| Compound | Symmetry | System | Theory | Remark | Result |
|---|---|---|---|---|---|
| surface reaction SiH₃Cl(a) → SiH₂Cl(a) + H(a) on the Si termination of Mo₃Si(110) in the presence of 8.9 preadsorbed Si atoms per nm² | - | simulation cell of 1.35 nm² in the surface plane | RPBE//rev-vdW-DF2 | it binds differently on the clean surface | coverage-induced shift of the transition-state energy from its clean-surface value, both relative to the gas phase 1.33 eV |
| the reaction N2O* → NO* + N* on Rh(111) precovered with 1.9 (EtCp) per nm² | - | 1.57 nm² cell | optB88-vdW//rev-vdW-DF2 | the same calculation in rev-vdW-DF2 missed its lab check on clean surfaces' barriers | reaction barrier measured from the adsorbed reactant 0.53 eV; Ea of the reverse step, with the products adsorbed apart as the reference 2.14 eV; saddle-point energy with respect to the gaseous reactant -0.41 eV |
| bixbyite In2O3 | Ia-3 | Si on In's site next to Ti on In's site, charge +2, on the In site with 6 O at 2.13 to 2.23 Å, atom: O with 1 Si at 1.69 Å and 2 In at 2.33 to 2.47 Å, 1.7 Å from the defect | HSE06 ΔSCF on r2SCAN geometries | such values missed their lab check | O 1s core-level shift relative to the perfect crystal 1.14 eV |
| amorphous Ga-Zn oxide (Ga:Zn = 2:1) | - | Ga atom (bonded to 4 O at 1.82 to 1.92 Å) (the lower in coupling of 2 such), defect-free, quenched sample 7 | LAK on r2SCAN geometries | such values missed their lab check; a learned potential made the glass | quadrupole interaction constant C_Q of the ⁷¹Ga nucleus -14.9 MHz |
| elementary step Co(PF₃)₄* + * → Co(PF₃)₃* + PF₃* on Co(0001) | - | - | harmonic transition-state theory on RPBE//rev-vdW-DF2 | a bond is so stretched that an adsorbate may be little more than its pieces; a ligand is bound by another atom than usual | log10 of the reverse rate coefficient in s⁻¹ per surface site at 300 °C, for unit coverages of the reacting species -11.7 |
| interstitial H near the interface of Al2O3 on As-terminated GaAs(001) | - | 4.4 Å into the amorphous Al2O3 from interface 1, the upper As-terminated (001) face of GaAs against Al2O3, bonded to 1 O at charge +1, bonded to 1 Al at charge -1 | HSE06 | one site in one model | spin-only total magnetic moment of the supercell, charge state +1 0.00 Bohr magnetons; minimum bond length at the H atom (H–O bond), charge state +1 0.955 Å; intrinsic atomic orbital charge, H atom, q = +1 0.37 e |
| clean monoclinic HfO₂(1̄11) slab | - | C atom (bonded to 3 H and C; 3.8 Å above the adsorbate-free surface's top heavy atom; one of 2 alike) of intact adsorbed SiH3(NiPr2), adsorbed at an areal density of 0.76/nm² | r2SCAN ΔSCF on r2SCAN+rVV10 geometries | its lab check passed, but had no case like this; at best metastable, as a reacted form is lower | C 1s binding energy (referenced to the vacuum level of the adsorbate-free surface, calibrated to one measured line) 289.70 eV |
| GaSb | - | Sb vacancy (V_Sb), spin-polarized, total moment 0 μB at charge state +1 and 1 μB at charge state 0 | HSE06 | one charge is never the lowest (negative U); one vibration describes it poorly; such values missed their lab check | S (q = +1, from the q = 0 geometry) 39; effective phonon energy at charge +1, +1/0 configuration coordinate 10 meV; S (q = 0, from the q = +1 geometry) 33; effective phonon energy at charge 0, +1/0 configuration coordinate 9 meV |
| the reaction AlH2(Cp)* → AlH2* + (Cp)* on Al/Cu-terminated η2-CuAl(001) (axes b < c < a) | - | - | harmonic transition-state theory on r2SCAN+rVV10//rev-vdW-DF2 | the same calculation in rev-vdW-DF2 missed its lab check on barriers; the saddle has no imaginary mode on a rigid slab | log₁₀ of the forward rate constant kf (s⁻¹) at 200 °C 5.6; log₁₀ of the forward rate constant kf (s⁻¹) at 300 °C 6.7; log₁₀ of the forward rate constant kf (s⁻¹) at 400 °C 7.5; log10 of the reverse rate coefficient in s⁻¹ per surface site at 300 °C, for unit coverages of the reacting species 6.4; reactive sticking coefficient at 300 °C (log10) 0.0 |
| elementary step CH₃OH* → CH₂OH* + H* on the Ru(101̄5) surface precovered by 1.2 chd nm⁻² | - | 1.69 nm² cell, chd: 1,3-cyclohexadiene | RPBE//rev-vdW-DF2 | any barrier to entering the layer is left out | saddle-point energy with respect to the gaseous reactant 0.74 eV |
| gaseous Mo(CO)4(py) | - | name: tetracarbonyl(pyridine)molybdenum | ωB97M-V//ωB97X-D3(BJ) | - | energy change of the cation on relaxation from the neutral geometry -0.33 eV; change in anion energy upon geometry optimization from the neutral structure -0.09 eV |
| clean GaN(10-10) | - | band of the O-H stretch of weakly hydrogen-bonded OH bonded to Ga (one mode per cell) at the reacting site after the step H2O(g) → OH* + H* (at two bonded surface atoms (bare Ga and bare N)), 1.3 nm² cell | PBEsol | not checked against measurements; the product may have lower forms | IR intensity per cell with the field normal to the surface 0.3 km/mol |
| Ti₂N | P4₂/mnm | P hopping between interstitial positions, parallel to [001], the direction of highest diffusivity, in P2 gas at 1 bar, treated as a dilute solid solution with no compound phases, at equilibrium P replaces one N and pushes it off its site | r2SCAN + harmonic transition-state theory | not checked against measurements; the lowest interstitial has a host atom off its site, which may take a high barrier to reach; in the undisturbed crystal it would dissolve less, bind to vacancies more strongly and perhaps move faster; one saddle of the network is mostly a move of host atoms, with an assumed prefactor; a lower path may have been missed; reaching this path from the most stable site may cost more | common logarithm of the permeability coefficient in atoms per metre per second at 400 °C 13.6; common logarithm of the permeability coefficient in atoms per metre per second at 800 °C 14.7 |
| H at an O vacancy site in amorphous In Si oxide with In and Si in the atomic ratio 14:1 | - | EF − E_CBM = 0, vs. ½O₂ and ½H₂ | DD-PBE0 | a learned potential made the glass; not checked against measurements; some of its traps are shallow in r2SCAN, and may ionise in a larger cell; at some sites another trap is over 1 eV lower | standard deviation of the formation energy over sites, charge state -1 1.07 eV |
| OH/H-terminated Si(100)-(2×1) (one of each per dimer, all OH on the same side of the dimer row) | - | C atom (in C8H25N4Zr; bonded to 3 H and N; one of 8 alike) of reacted Zr(NMe2)4 (turned into C8H25N4Zr (with H from the slab, on O)), adsorbed at an areal density of 0.85/nm² | PBEsol ΔSCF on r2SCAN+rVV10 geometries | not checked against measurements; the surface is metastable, as it has a lower form; other products may be lower | C 1s core-level shift (CLS) vs. gas-phase Zr(NMe2)4 C bonded to 3 H and N, mean of 8 alike atoms -0.79 eV |
| gaseous SiCpF3 | - | name: (cyclopentadienyl)trifluorosilane | binary-encounter-Bethe (BEB) theory on G0W0 levels//ωB97X-D3(BJ) | not checked against measurements | electron-impact ionization rate constant (Maxwellian EEDF, Te = 2 eV) 3.3e-16 m³/s; electron-impact ionization rate constant (Maxwellian EEDF, Te = 3 eV) 2.6e-15 m³/s; electron-impact ionization rate constant (Maxwellian EEDF, Te = 5 eV) 1.8e-14 m³/s; electron-impact ionization rate constant (Maxwellian EEDF, Te = 10 eV) 1e-13 m³/s |